First-principles data

We ran DFT-r2SCAN on the (10-10) ScAg2InO4 surface (P-3m1) (d_slab = 5.6 Å) and found that its electron affinity χ is 4.26 eV.

We ran mTASK on the (010) surface of In5P4Sb (Imm2) (10.6 Å film) and found that its electron affinity χ is 3.20 eV.

When a two-dimensional structure of InGeS3 is calculated with DFT-PBEsol, the electron affinity χ is 4.55 eV.

We ran optB88-vdW on a sheet of LiAlP2S6 and found that its electron affinity χ is 3.51 eV.

When a two-dimensional structure of InGa2TeSe2 (Cm) (layer number N = 1) is calculated with HSE12s (remark: doubtful), the electron affinity χ is 3.68 eV.

When the (0001) surface of hexagonal LaBr3 (P63/m) (15.6 Å film) is calculated with DFT-r2SCAN, the electron affinity χ is 3.49 eV.

We ran DFT-PBEsol on a (100)-oriented film of BaAl2S4 (barium thioaluminate) (thickness ≈ 8 Å, indices referred to the ordered cell, Se substituted for the outermost S) and found that its electron affinity χ is 2.90 eV.

We ran DFT (LDA) on the (11-20) surface of CaAg2S2 (P-3m1) (8.3 Å film) and found that its electron affinity χ is 4.16 eV.

When the (110) thortveitite-type scandium pyrogermanate surface (d_slab = 15.4 Å) is calculated with DFT-HSE06, the electron affinity χ is 2.50 eV.

When the (100) CeCoGeH surface (P4/nmm) (d_slab = 9.9 Å) is calculated with DFT-HSE06, the electron affinity χ is 3.18 eV.

We ran DFT (LDA) on the (100) surface of KCaAs (P4/nmm) (5.1 Å film) and found that its electron affinity χ is 2.10 eV.

We ran DFT-PBEsol on the (110) surface of BaHfWN4 (P21/m) (7.9 Å film) and found that its electron affinity χ is 2.04 eV.

We ran DFT-PBEsol on the (11-20) surface of CaZnOS (calcium zinc oxysulfide) (P63mc) (d_slab = 3.7 Å) and found that its electron affinity χ is 2.36 eV.

We ran PBEsol+D3(BJ) on the (100) surface of Ga5P2Sb3 (Imm2) (4.1 Å film) and found that its electron affinity χ is 3.62 eV.

We ran DFT-r2SCAN on the (100) surface of Sr2CuGe2O7 (P-421m) (4.1 Å film) and found that its electron affinity χ is 3.75 eV.

We ran DFT-r2SCAN on the (11-20) RbTlI2 surface (R3m) (d_slab = 12.3 Å) and found that its electron affinity χ is 2.05 eV.

We ran DFT-HSE06 on the (100) surface of BaCaCdPAs (Cmc21) (8.7 Å film) and found that its electron affinity χ is 2.66 eV.

We ran DFT (LDA) on the (11-20) MgZn2N2 surface (P-3m1) (d_slab = 8.3 Å) and found that its electron affinity χ is 4.96 eV.

When the (010) MgHgZnS3 surface (Imm2) (d_slab = 8.0 Å) is calculated with HSEsol, the electron affinity χ is 3.93 eV.

We ran r²SCAN+D3(BJ) on the (11-20) surface of CaRu2O6 (P-31m) (5.2 Å film) and found that its electron affinity χ is 4.50 eV.

When a two-dimensional structure of PbZnTe2 (P3m1) (2 ML) is calculated with DFT-PBEsol (remark: doubtful), the electron affinity χ is 4.50 eV.

When a (001)-oriented film of Tl2ZrBr6 (~12 Å thick, indexed on the ordered crystal's axes) is calculated with N12-SX, the electron affinity χ is 3.38 eV.

We ran DFT-HSE06 on the (010) Ba2GaSnAs surface (P21/m) (d_slab = 9.2 Å) and found that its electron affinity χ is 2.98 eV.

When the (110) Cs2ThH2S4 surface (P-1) (d_slab = 6.5 Å) is calculated with HSE12s, the electron affinity χ is 1.87 eV.

We ran vdW-DF-C09 on a two-dimensional structure of KPb2C2O6F (P63/mmc) (2 ML) and found that its electron affinity χ is 2.28 eV.

When a (100)-oriented film of RbCaSb (approx. thickness 11 Å, Sr instead of the outermost Ca) is calculated with DFT-PBEsol, the electron affinity χ is 2.05 eV.

When the (101) Tl2SeI4 surface (I4/mmm) (d_slab = 11.7 Å) is calculated with HISS, the electron affinity χ is 3.61 eV.

We ran DFT-PBEsol on the (001) surface of SrPo (Fm-3m) (10.1 Å film) and found that its electron affinity χ is 2.71 eV.

When the (11-20) Pb3SnS3Se surface (R3m) (d_slab = 4.2 Å) is calculated with DFT-HSE06, the electron affinity χ is 2.98 eV.

When the (010) In4PAs3 surface (Cm) (d_slab = 4.3 Å) is calculated with DFT-HSE06, the electron affinity χ is 3.31 eV.

We ran DFT-r2SCAN on the (010) SnGeBi2Se5 surface (Cm) (d_slab = 5.8 Å) and found that its electron affinity χ is 3.40 eV.

We ran DFT-r2SCAN on the (010) monoclinic samarium niobate surface (d_slab = 5.5 Å) and found that its electron affinity χ is 6.23 eV.